r²SCAN run on Ga2AlAg3S6 in P31m, P31m ordered phase, 33% dissimilar pairs finished: heat of formation = -0.6 eV per atom
rSCAN run on RuMo3 in P21/m (remark: doubtful: it includes the strain energy of another functional's geometry) finished: heat of formation = 0.2 eV per atom
PBEsol run on FeRh4La2As3 in P-4m2 finished: heat of formation = -0.9 eV per atom
optB88-vdW run on AgPdBr6 in C2/m finished: heat of formation = -0.7 eV per atom
r²SCAN run on BaRuN3 in Pmc21 (remark: doubtful) finished: heat of formation = -0.4 eV per atom
LAK run on BiYLa3Sb3 in Amm2 (remark: doubtful: it includes the strain energy of another functional's geometry) finished: heat of formation = -1.3 eV per atom
PBEsol run on CdCu2GeSeS3 in Cm, Cm ordered phase, 50% dissimilar pairs finished: heat of formation = -0.4 eV per atom
PET-OMat-S (machine-learned potential) run on Fe3Rh2PtNi2 in Cm finished: heat of formation = 0.0 eV per atom
WC run on Na6O2ClBr in Cmmm (remark: doubtful: it includes the strain energy of another functional's geometry) finished: heat of formation = -1.4 eV per atom
r2SCAN+D3(BJ) run on AlGaIn4As6 in Cm (remark: doubtful: it includes the strain energy of another functional's geometry) finished: heat of formation = -0.4 eV per atom
N12 run on Zn2PbHgTe4 in C2/m (remark: doubtful: it includes the strain energy of another functional's geometry) finished: heat of formation = -0.1 eV per atom
SevenNet-0 (machine-learned potential) run on Zr6CBi in R-3 finished: heat of formation = -0.3 eV per atom
HSE06 run on AuInRb2H6 in I4/mmm (remark: doubtful: it includes the strain energy of another functional's geometry) finished: heat of formation = 0.0 eV per atom
PET-OMat-S (machine-learned potential) run on C12H8Br2AgN4 in P-1 (remark: doubtful: it includes the strain energy of another functional's geometry) finished: heat of formation = 0.0 eV per atom
PBEsol run on AlB4P5 in R3m finished: heat of formation = -0.3 eV per atom
r²SCAN run on Ni5CoSi6 in Pmm2 finished: heat of formation = -0.4 eV per atom
vdW-DF-C09 run on Cd2Ag2ScLaP4 in P3m1 (remark: doubtful: it includes the strain energy of another functional's geometry) finished: heat of formation = -0.6 eV per atom
r²SCAN run on Zn5SrP4 in P-3m1 finished: heat of formation = -0.5 eV per atom
MACE-MPA-0+D3(BJ) (machine-learned potential) run on La3AsOS2 in C2/m finished: heat of formation = -2.4 eV per atom
PET-OMat-S (machine-learned potential) run on SnGaFe2Mn4 in Pmmm finished: heat of formation = 0.0 eV per atom
BLYP run on IrK2Cl2Br4 in I4/mmm (remark: doubtful: it includes the strain energy of another functional's geometry) finished: heat of formation = -1.2 eV per atom
PET-OMat-S (machine-learned potential) run on Hg4STe3 in P3m1 finished: heat of formation = -0.1 eV per atom
PET-OMat-S (machine-learned potential) run on Ga2NiRh2MnTi2 in P-4m2 finished: heat of formation = -0.6 eV per atom
r²SCAN run on Lu2MgS3 in P-3m1 finished: heat of formation = -1.9 eV per atom